DFT results

r2SCAN meta-GGA run on monoclinic NbAlO4, (001) biaxial strain, ε = +1% finished: static dielectric constant κ = 13.3 [lab value: unstrained NbAlO4 (C2/m): static permittivity = 12 (ceramic, at microwave frequency)]
r2SCAN meta-GGA run on BiTlF6 (bismuth thallium fluoride) (No. 148), +2.4% biaxial (10-10) strain at constant perpendicular cell length finished: static dielectric constant κ = 10.2
DFT (PBEsol) run on Lu4Cu4O4SSe3 (P4mm) (remark: doubtful) finished: static dielectric constant κ = 21.2
r2SCAN+D3(BJ) run on Rb2PdH2 (rubidium palladium hydride) (No. 139) finished: static dielectric constant κ = 8.3
r2SCAN meta-GGA run on MgCdSi2Sb2P2 (C2) (remark: doubtful) finished: static dielectric constant κ = 13.1
DFT (PBEsol) run on alpha-Ge3N4, under uniaxial strain of -2.4% in the [11-20] direction finished: static dielectric constant κ = 10.0 [lab value: Ge3N4 (amorphous): static permittivity = 8 (film, vapor deposited, average over growth temperatures)]
r2SCAN meta-GGA run on SrZrO3 (Pnma), +2% biaxial strain in the (001) plane finished: static dielectric constant κ = 43.3 [lab value: unstrained SrZrO3 (Pnma): static permittivity = 38 (ceramic, 293 K, at 1 MHz)]
DFT (PBEsol) run on SbInS3 (No. 11) finished: static dielectric constant κ = 47.5
r2SCAN meta-GGA run on Na2TaBiO6 (sodium tantalum bismuth oxide) (No. 146), (0001) biaxial strain, ε = -0.8% finished: static dielectric constant κ = 34.7
r2SCAN meta-GGA run on Mg2AgInSe4 (magnesium silver indium selenide) (No. 121), under 1 GPa pressure finished: static dielectric constant κ = 8.0
DFT (PBEsol) run on Y3CuSnS7 (yttrium copper tin sulfide) (No. 173), +3% biaxial (0001) strain at constant perpendicular cell length finished: static dielectric constant κ = 18.0
DFT (PBEsol) run on Ca2SeH2 (No. 139) finished: static dielectric constant κ = 14.2
DFT (PBEsol) run on IrSbP (No. 14), (001) biaxial strain, ε = +3% (remark: doubtful) finished: static dielectric constant κ = 30.1
r2SCAN meta-GGA run on 1:2 ordered perovskite Ta2CaBa3O9 finished: static dielectric constant κ = 45.1 [lab value: static permittivity = 30 (perovskite, ceramic, at 7 GHz)]
DFT (PBEsol) run on FrCu3S2 (francium copper sulfide) (No. 164) finished: static dielectric constant κ = 7.3
DFT (PBEsol) run on ordered GaAlSTe1.5Se0.5 (No. 1) finished: static dielectric constant κ = 11.1
r2SCAN meta-GGA run on KClF6 (No. 148) finished: static dielectric constant κ = 11.1
DFT (PBEsol) run on Ba2AlNbO6 (barium aluminum niobium oxide) (No. 225), under 3 GPa pressure finished: static dielectric constant κ = 24.0
r2SCAN meta-GGA run on ordered Ac2NOBr0.5Cl0.5 (No. 8) finished: static dielectric constant κ = 12.0
DFT (PBEsol) run on Bi12SnO20 (bismuth tin oxide) (No. 197) finished: static dielectric constant κ = 34.4
DFT (PBEsol) run on Au2Al2SeS3 (P1) (remark: doubtful) finished: static dielectric constant κ = 13.3
SOGGA run on ordered YOCl0.5Br0.5 (No. 99) finished: static dielectric constant κ = 14.9
r2SCAN+D3(BJ) run on B3Sb2P (No. 36) (remark: doubtful) finished: static dielectric constant κ = 10.9
r2SCAN meta-GGA run on HfRb2Br4I2 (No. 12), under uniaxial strain of +2.4% in the [010] direction finished: static dielectric constant κ = 7.5